{"compound": "BaZnBe2O4", "space_group": "P-62c", "method": "r2SCAN", "bulk modulus [GPa]": 130}
{"compound": "Li4CrCl6F", "space_group": "F-43m", "method": "r²SCAN+U", "density [g/cm³]": 2.03, "energy above competing phases [meV/atom]": 47}
{"compound": "YReO4", "space_group": "Cmcm", "method": "r2SCAN", "energy of formation [eV per atom]": -2.6}
{"compound": "Bi12SiO20", "space_group": "I23", "method": "G0W0 with spin-orbit coupling", "computed band gap [eV]": 3.5, "experiment": "band gap 3.4 eV (80 K, photocurrent excitation)"}